Calculations on Ge on Ga's site next to Li on Ga's site in wurtzite GaN (space group P63mc) (charge +1, spin 1, about C1 symmetry, nucleus: Li with 4 N at 1.92 to 2.33 Å, part of the defect, 2.33 Å from the atom with the most spin) with DD-PBE0 on HSE06 geometries yield a ⁷Li isotropic hyperfine coupling constant of -4.41 MHz, an anisotropic ⁷Li hyperfine constant b (A∥ = a + 2b) of -1.45 MHz, a ⁷Li quadrupolar coupling constant C_Q of 0.35 MHz and a net spin within the atom's Voronoi cell of 0.061 electrons.
Calculations on the reaction GeH3SiH3(g) → GeH2SiH3* + H* (dissociative adsorption) at the two atoms of one dimer (bare Si and bare Si) on otherwise H-covered Si(001)-2×1 (2.36 nm² cell) with transition-state theory on r2SCAN+rVV10 (remark: this method missed its lab check on barriers) yield a common logarithm of the rate coefficient in s⁻¹ for reaction from the adsorbed state at T = 800 °C of 11.4 and a common logarithm of the rate coefficient in s⁻¹ for reaction from the adsorbed state at T = 1000 °C of 11.6.
With r2SCAN ΔSCF, we obtain for a metal with a share of the trapped electrons at an O vacancy (charge 0) in amorphous In-Ga mixed oxide with a molar In-to-Ga ratio of 1:2 (remark: not checked against measurements; a learned potential made the glass; some sites may ionize in a larger cell; some sites include a lasting rearrangement of the glass) a mean shift in In 3d core-electron binding energy (ΔCEBE) across the 5 sites whose first coordination shell is 5 O, measured from the In average in the defect-free film of -0.31 eV.
Calculations on diffusion of the pair of substitutional Si and a vacancy on Al sites along the coincidence interface of Al3Sc(111) with Ta-terminated WC-type TaN(0001) (matched at 1:4 surface cells, rotated by 0°, TaN strained by -1.6% and -1.6%) with r²SCAN (remark: this method missed its lab check; an idealized interface) yield a migration barrier E_m, [10-1] direction of 1.29 eV, a migration barrier E_m, [-12-1] direction of 1.29 eV, a migration barrier along the easiest direction, referenced to bulk of 0.12 eV and a migration barrier in the easiest direction minus the bulk's, plus the segregation energy of 0.06 eV.
Calculations on CH3CH(CH3)OH adsorbed on the (111) face of iridium already covered with 1.9 cyclopentadienyl ligands per square nanometer (surface cell area 1.61 nm²) with rev-vdW-DF2 (remark: the layer has a lower arrangement that the search missed) yield a longest carbon-carbon bond length in the adsorbate of 1.52 angstrom and a d_C–O of the adsorbed species of 1.46 angstrom.
Calculations on MeOH adsorbed on Ge(111), with one Cl on each top Ge atom (coverage 0.80 per nm², intact) with r2SCAN+rVV10 yield an adsorbate charge state from Bader charge analysis (net charge, electron gain negative) of -0.01 e and a vacuum energy level shift on adsorption of 0.22 eV.
Calculations on an O vacancy near the interface of nitrided SiO2 on 4H-SiC(11-20) (0.6 Å into the amorphous SiO2 from interface 1, at a site bonded to 2 Si) with HSE06 (remark: one site in one model; one charge is only metastable; the defect moves or rebonds away from this site; this method missed its lab check) yield an E_t − E_v (-1/-2), a-SiO2 of 5.90 eV and an E_CBM(a-SiO2) − ε(-1/-2) of 1.57 eV.
Calculations on an O atom (bonded to 2 Ga and 2 Zn; 3.87 Å from the defect) at interstitial H (charge +1; as a hydroxyl; nearest metals Zn at 2.4 Å, Ga at 2.4 Å, Zn at 2.4 Å, Ga at 2.6 Å and Zn at 3.0 Å) in amorphous Ga-Zn oxide (Ga:Zn = 1:1) with HSE06 on r2SCAN geometries (remark: such values missed their lab check; a learned potential made the glass) yield an electric quadrupole coupling constant C_Q of the O-17 nucleus of -2.48 MHz.
With r2SCAN+rVV10, we obtain for the reaction O-InMe2* + H2O2 → O-InMe(OMe)* + H2O (oxidant's insertion; following O-H* + InMe3 → O-InMe2* + CH4; the grafted In is bonded to one O and one OH of the surface) on bixbyite In2O3(111) ALD starting surface with 3.4 bridging hydroxyls (OH) per nm² (1.78 nm² surface cell) (remark: not checked against measurements; other bonds change too) an energy of reaction between isolated reactants and isolated products of -2.85 eV, a reaction energy excluding product desorption (separated reactants to adsorbed products) of -3.74 eV and a desorption energy of the gaseous product of 0.88 eV.
Calculations on the prereaction complex for the ligand exchange TaF5(g) + Ga(CH3)3(g) → Ta(CH3)F4(g) + Ga(CH3)2F(g) (spin multiplicity 1) with ωB97X-D3(BJ) yield an entropy relative to the separated reactants at 298 K and 1 bar of -138.6 J/(mol K) and a Hirshfeld charge of the first reactant fragment of -0.23 e.
With r2SCAN+rVV10 on r2SCAN geometries, we obtain for an extra Ni atom in organosilicate glass (SiCOH) with one methyl group to three Si (mean over cells' lowest sites) (remark: not checked against measurements; the glass is a bond-switching model) a charge-state transition level (+2/+1) referenced to the VBM of 1.25 eV, a charge-state transition level (+1/0) referenced to the VBM of 3.46 eV and a charge-state transition level (0/-1) referenced to the VBM of 5.15 eV.
Calculations on a regular Si-O bond near the interface of amorphous SiO2 on β-Ga2O3(-201) (1.7 Å into the amorphous SiO2 from interface 1, total charge 0, reaction: Si-O + H2 → Si-H + H-O) with HISS (remark: one path at one site in one model; the bonds that change differ from those named; an end point may not be fully relaxed; the reactants have a lower arrangement; not checked against measurements) yield an energy of the reaction-path starting point relative to the neutral site and H2 at infinite separation of 0.65 eV.
With PBEsol ΔSCF on r2SCAN+rVV10 geometries, we obtain for an O atom (in C2H5O; bonded to C, and to Al of the surface; accepting an H bond from O) of reacted EtOH (split into C2H5O (on Al) and H (on O)) on bare a-Al2O3 (θ = 0.90 nm⁻²) (remark: not checked against measurements; one small patch, and a learned potential made the glass; other products may be lower) a core-level O 1s binding-energy shift relative to O bonded to H and C in gaseous EtOH of -1.65 eV.
With DD-r2SCAN, we obtain for substitutional Cr on the In site in ZB InP (spin magnetic moments of 3 and 4 μB in charge states 0 and -1, respectively) (remark: such values missed their lab check) a photoluminescence linewidth at 0 K for recombination of a conduction-band electron with the defect in charge state 0 of 0.13 eV and a 0 K emission peak width (FWHM) for capture of a VBM hole by the -1 charge state of 0.13 eV.
Calculations on N on O's site in monoclinic ZrO2 (space group P21/c) (on the O site with 4 Zr neighbours at a mean 2.21 Å, net spin 1 μB at charge 0 and 0 μB at charge -1, in a metastable form at charge 0) with HISS (remark: one charge is never the lowest (negative U); the host also self-traps holes; such values missed their lab check) yield a 0 K emission peak width (FWHM) for capture of a VBM hole by the -1 charge state of 0.56 eV.
Calculations on an O atom (neighbours Ga at 1.88 Å (which has 4 O), Ga at 1.94 Å (5 O), Ga at 1.96 Å (4 O); 3.22 Å from the defect) at an O vacancy holding one H (charge +1; as H on metal; the missing O was bonded to 1 In and 2 Ga; nearest metals Ga at 1.8 Å, Ga at 2.2 Å, In at 3.3 Å, In at 3.4 Å and Ga at 3.5 Å) in amorphous In-Ga-Zn oxide (In:Ga:Zn = 1:2:1) with LAK ΔSCF on r2SCAN geometries (remark: not checked against measurements; a learned potential made the glass; without the cell's charged background, about 0.2 eV higher per unit of positive charge) yield an O 1s binding energy relative to the average for oxygen in the defect-free film of 0.81 eV.
Calculations on a freestanding (110)-oriented rutile TiO2 (P42/mnm) film 6 cation layers thick (2×1, bare, 1 Si for Ti per cell (38 Å²), dopants in the topmost cation layer) with PBEsol on r2SCAN+rVV10 geometries (remark: not checked against measurements) yield a solution energy (taking up α-cristobalite and giving off rutile TiO2) of 0.851 eV per Si and a change in vacuum-level offset upon doping (face nearer the dopants minus far face) of 0.10 eV.
Calculations on the decomposition of SiH3Cl* to SiH3* + Cl* over silicon-terminated tetragonal WSi2(112) with preadsorbed oxygen (12.9 atoms/nm²) (surface cell area 1.24 nm²) with rev-vdW-DF2 (remark: not checked against measurements; the surface itself rearranges; it may split as it lands; may include a further rebuilding of the surface) yield a ΔE_r (each adsorbed species calculated separately) of -0.39 eV.
Calculations on Co(CH2CHCH2)(CO)3* + O* -> Co(CH2CHCH)(CO)3* + OH* on Co (0001) with RPBE//rev-vdW-DF2 (remark: this method puts whole depositions too far uphill; a ligand is bound by another atom than usual) yield a ΔE_r (each adsorbed species calculated separately) of 0.06 eV.
Calculations on gaseous S2F10 (name: disulfur decafluoride) with G0W0@ωB97X-D3(BJ)//ωB97X-D3(BJ) (remark: not checked against measurements) yield a BE of occupied level 8 (levels counted from the highest, degeneracies grouped) of 20.4 eV, a BE of occupied level 9 (levels counted from the highest, degeneracies grouped) of 22.0 eV, a BE of occupied level 10 (levels counted from the highest, degeneracies grouped) of 22.9 eV, a BE of occupied level 11 (levels counted from the highest, degeneracies grouped) of 25.9 eV, a BE of occupied level 12 (levels counted from the highest, degeneracies grouped) of 27.1 eV and a BE of occupied level 13 (levels counted from the highest, degeneracies grouped) of 38.3 eV.
Calculations on an ordered monolayer of the phosphonic acid C11H25O3P (R-PO(OH)2 → RPO3H* + H*, R = undecyl, H* on a surface anion) on bare rutile TiO2(110) (5.23 molecules per nm², 2 per cell) with BEEF-vdW on rev-vdW-DF2 geometries (remark: this kind of calculation missed its lab check; sensitive to the slab's thickness; such changes were mostly too negative; not every molecule is bonded to the surface; protons moved, so the layer isn't quite the equation's product) yield a change in work function after coating, taken as the vacuum-level step with band bending neglected of -1.49 eV.
With r2SCAN on r2SCAN+rVV10 geometries, we obtain for a surface Al atom (bonded to 3 N, and to I of the adsorbate; 0.1 Å below the adsorbate-free surface's top heavy atom) beside reacted SiH2I2 (split into H2ISi (on Al and N) and I (on Al)) on clean AlN(10-10) slab (θ = 1.08 nm⁻²) (remark: other products may be lower) a ground-state q_Bader(Al) of 2.36 e and an atoms-in-molecules (AIM) charge on Al with the core vacancy present and its charge counted of 2.48 e.
Calculations on the reaction MoO2Br2(g) + 5/3 BH3(g) → Mo(s) + 2/3 BBr3(g) + BH2OH(g) + H2O(g) with CCSD(T) with measured sublimation enthalpies yield a ΔH_rxn(298 K) of -3.21 eV.
Calculations on He migration by the interstitial mechanism in TaN (space group P-62m) (at the highest saddle for diffusion in three dimensions, He next to 2 Ta and 2 N) with r²SCAN yield a minimum He-Ta distance of 1.64 angstrom, a minimum He-N distance of 1.65 angstrom, a shortest distance from He to any N site of the undistorted host lattice of 1.21 angstrom and a helium hopping distance of 3.75 angstrom.
Calculations on a free-standing (101) film of 6 cation layers cut from tetragonal (P42/nmc) Hf0.5Zr0.5O2 (indexed on a 3.6 × 3.6 × 5.2 Å cell, Hf and Zr in alternate planes, bare, doped with 1 La for Hf and 1 F for O per 45 Å² cell, dopants in the outermost cation layer) with r2SCAN on r2SCAN+rVV10 geometries (remark: the same calculation in r2SCAN+rVV10 missed its lab check; the doped film is only metastable; the doped film is only metastable with the dopants in the middle) yield an E_seg vs. slab center (negative favors segregation) of -2.030 eV per La.
Calculations on interstitial H in amorphous In-Si oxide (In:Si = 5:1) (mean over sites) with HSE06 (remark: a learned potential made the glass; not checked against measurements; the RPA puts such levels lower in energy) yield a +1/-1 charge-state transition level measured downward from the CBM (non-hydride configurations excluded at -1) of -1.08 eV.
Calculations on gaseous TeH(NHtBu)⁻ (doublet, in loosely held pieces, anion of: (tert-butylamido)hydridotellurium) with ωB97X-D3(BJ) yield an energy of zero-point vibrations of 3.830 eV.
With LAK on r2SCAN geometries, we obtain for an In atom (with a share of the trapped electrons; neighbours O at 2.13, 2.17, 2.23 and 2.39 Å; nearest metal Zn at 3.05 Å; 1.87 Å from the defect) at an O vacancy (charge 0; the missing O was bonded to 3 In; nearest metals In at 1.9 Å, In at 1.9 Å, In at 2.3 Å, Zn at 3.5 Å and Zn at 3.5 Å) in a-InGaZnO (In:Ga:Zn = 3:1:2) (remark: such values missed their lab check, which had only other elements; a learned potential made the glass) a C_Q (e²qQ/h) of ¹¹⁵In of -149 MHz and an EFG asymmetry parameter η of 0.27.
Calculations on a Mg–C defect pair (Mg_Hf–C_O) in ordered Hf0.5Zr0.5O2 (space group Pc, #7) (polar orthorhombic phase, Hf and Zr in alternate (001) planes, charge -1, spin 1/2, on the O site with 2 Hf and 1 Zr at a mean 2.11 Å, about C1 symmetry, nucleus: O with 2 Hf at 2.06 to 2.38 Å and 2 Zr at 2.14 to 2.18 Å, 2.51 Å from the atom with the most spin) with r2SCAN on HSE06 geometries (remark: in a test radical the isotropic part was over 25% off the all-electron value) yield an isotropic part of the ¹⁷O hyperfine tensor of -30.0 MHz and an anisotropic part b of the ¹⁷O hyperfine interaction (A∥ = a_iso + 2b) of -5.68 MHz.
With r2SCAN molecular dynamics, we obtain for the recoil ejection of HfF2 from the surface of amorphous HfO2 with 6.7 OH per nm², then modified (OH replaced by F: 3.3 per nm²) (kick along the outward normal to the group HfF2 as a whole with ligands that it shared with its neighbours, which has 4 Hf-O and 1 F-Hf bonds to the surface and whose Hf lies 1.91 Å below the highest atom, 1.19 nm² cell at 0 K, one trajectory after a recoil of 13.9 eV, the departing fragment being the kicked atoms with any ligands that hung on them, less any that have broken away) (remark: may be off, as the trajectory didn't conserve energy well; a learned potential made the glass) a vertical rise of the escaping fragment at 14.8 fs of 0.51 angstrom, a vertical rise of the escaping fragment at 31.3 fs of 1.02 angstrom, a vertical rise of the escaping fragment at 50.8 fs of 1.52 angstrom, a vertical rise of the escaping fragment at 74.8 fs of 2.01 angstrom, a vertical rise of the escaping fragment at 110.8 fs of 2.51 angstrom and a vertical rise of the escaping fragment at 175.3 fs of 3.00 angstrom.
With r2SCAN+rVV10 on rev-vdW-DF2 geometries, we obtain for an ordered monolayer of the thiol C6H5F9S (R-SH → RS* + ½ H2, R = 1H,1H,2H,2H-perfluorohexyl) on Au(111) (clean surface) (remark: not checked against measurements; without the metal adatoms that real thiolates bind; without the herringbone reconstruction; a small difference, which magnifies errors) a differential reaction energy per molecule from 2.29 to 2.75 molecules/nm² (negative = favorable) of -0.8 eV and a differential reaction energy per molecule from 2.75 to 3.43 molecules/nm² (negative = favorable) of -1.1 eV.
With r2SCAN+rVV10, we obtain for the (001) surface of P (space group Cmce) (black-phosphorus-type structure, axes a < c < b, 17.9 Å slab, with a stepped cut in a cell of 3.30 × 10.68 Å, for the outermost P atom) a Bader effective charge Q of -0.01 e and a nearest-neighbour P-P distance of 2.223 angstrom.